Calculated properties

Compound & Space group & experiment & Functional & Result \\
\hline
LaCuC2 & Amm2 & - & DFT-PBEsol & volumetric mass density 6.70 g/cm³; energy relative to competing phases 167 meV/atom; density of states at the Fermi level 0.25 per eV per atom \\
TaBSe₃ & P3m1 & - & r2SCAN+rVV10 & volumetric mass density 7.60 g/cm³; energy relative to competing phases 163 meV/atom; energy of cohesion 5.04 eV/atom; density of states at the Fermi level 0.11 per eV per atom \\
K₂(NO₃)(N₃) & Pmn2₁ & - & r2SCAN+rVV10 & volumetric mass density 2.32 g/cm³; energy relative to competing phases 63 meV/atom; energy of cohesion 4.01 eV/atom \\
Ba3SrGa3Al3O12Te & R3c & - & DFT-r2SCAN & volumetric mass density 4.07 g/cm³; energy relative to competing phases 23 meV/atom; energy of cohesion 5.57 eV/atom \\
CsAuSiP2 & Cmme & - & DFT-r2SCAN & volumetric mass density 5.14 g/cm³; energy relative to competing phases -48 meV/atom; energy of cohesion 3.63 eV/atom \\
SrAg2SiSe4 & I222 & - & DFT-r2SCAN & volumetric mass density 5.34 g/cm³; energy relative to competing phases -4 meV/atom; energy of cohesion 3.66 eV/atom \\
WTc & P42/mmc & - & DFT-r2SCAN & volumetric mass density 15.33 g/cm³; energy relative to competing phases 90 meV/atom; energy of cohesion 7.02 eV/atom; density of states at the Fermi level 0.95 per eV per atom \\
Ga₂GeO₅ & C2/m & Ga2GeO5 (Pnnm): density 4.98 g/cm³ & DFT-r2SCAN & volumetric mass density 5.23 g/cm³; energy relative to competing phases 30 meV/atom \\
Al₄BCP & Imma & - & DFT-r2SCAN & volumetric mass density 2.71 g/cm³; energy relative to competing phases 115 meV/atom; energy of cohesion 4.75 eV/atom \\
Li13Cr3Mn2Si10HF10 & P4mm & - & DFT-r2SCAN & volumetric mass density 3.50 g/cm³; energy relative to competing phases 62 meV/atom; energy of cohesion 4.15 eV/atom; density of states at the Fermi level 0.14 per eV per atom \\
RbYTe₂ & P6₃/mmc & - & DFT-r2SCAN & volumetric mass density 4.74 g/cm³; energy relative to competing phases -127 meV/atom; energy of cohesion 4.01 eV/atom \\
KCaAu₁₀ & Pmmm & - & DFT-r2SCAN & volumetric mass density 13.49 g/cm³; energy relative to competing phases 9 meV/atom; energy of cohesion 3.41 eV/atom; density of states at the Fermi level 0.26 per eV per atom \\
rhodium orthovanadate & I4₁md & - & r2SCAN+U & volumetric mass density 5.95 g/cm³; energy relative to competing phases 20 meV/atom \\
TiSn₄S₆ & Cc & - & r2SCAN+rVV10 & volumetric mass density 4.00 g/cm³; energy of cohesion 4.04 eV/atom \\
Pr₂Cu₂O₅ & Pbam & - & r2SCAN+U & volumetric mass density 7.27 g/cm³; energy relative to competing phases 17 meV/atom \\
silver indium disulfide & P2₁2₁2₁ & AgInS2 (chalcopyrite, I-42d): density 5 g/cm³ (X-ray) & DFT-r2SCAN & volumetric mass density 4.80 g/cm³; energy of cohesion 3.33 eV/atom \\
Sr2Bi2ZnTi3O12 & R3 & - & DFT-r2SCAN & volumetric mass density 6.63 g/cm³; energy relative to competing phases 33 meV/atom; energy of cohesion 5.58 eV/atom \\
YRhPdSb & P4/nmm & - & DFT-r2SCAN & volumetric mass density 9.24 g/cm³; energy relative to competing phases 158 meV/atom; energy of cohesion 4.85 eV/atom; density of states at the Fermi level 0.50 per eV per atom \\
RuBe₄Si & F4̄3m & - & DFT-r2SCAN & volumetric mass density 5.11 g/cm³; energy relative to competing phases -64 meV/atom; energy of cohesion 4.74 eV/atom; density of states at the Fermi level 0.00 per eV per atom \\
Y₂ZnAlSiAsO₂ & R3m & - & r2SCAN+rVV10 & volumetric mass density 4.86 g/cm³; energy relative to competing phases 220 meV/atom; energy of cohesion 5.37 eV/atom \\
Ag₃Sn₂Ge₃P₆ & I4̄3m & - & r2SCAN+rVV10 & volumetric mass density 5.55 g/cm³; energy relative to competing phases -18 meV/atom; energy of cohesion 3.64 eV/atom \\
Ir₃B₂ & R3̄c & - & DFT-r2SCAN & volumetric mass density 16.96 g/cm³; energy relative to competing phases 176 meV/atom; energy of cohesion 6.82 eV/atom; density of states at the Fermi level 0.69 per eV per atom \\
Ti4RhN2 & I4/mmm & - & DFT-PBEsol & volumetric mass density 6.42 g/cm³; energy relative to competing phases 32 meV/atom; density of states at the Fermi level 0.67 per eV per atom \\
Ti₂Be₃Si & P6₃/mmc & - & DFT-r2SCAN & volumetric mass density 3.63 g/cm³; energy relative to competing phases 33 meV/atom; energy of cohesion 4.68 eV/atom; density of states at the Fermi level 0.49 per eV per atom \\